Calculated properties

r²SCAN gives a (0001) slab of WPd3 [#166] (slab: large) a hydrogen adsorption energy calculated with the r²SCAN functional of -0.06 eV, an OH adsorption energy using the regularized-restored SCAN (r²SCAN) functional of 0.19 eV and an E_ads(H) − E_ads(OH) (r²SCAN) of -0.25 eV.
r²SCAN gives a (111) slab of Ca3Pt2 [#127] a surface energy of 0.90 J/m^2.